Calculated properties

Q: What does r²SCAN on r²SCAN+rVV10 geometries give for a free-standing (100) film of 6 cation layers cut from monoclinic (P21/c) ZrO2 (with 2 HF taken up on each face per 28 Å² cell) (remark: not checked against measurements)?
A: The surface energy (mean of both faces, relative to the crystal and free HF at 0 K) is -0.82 J m-2, the energy measured from the monoclinic (P21/c) bulk and a reservoir of free HF at 0 K is -237.6 meV per cation and the average adsorption energy E_ads per HF molecule, referenced to the clean slab (negative if favourable) is -2.209 eV.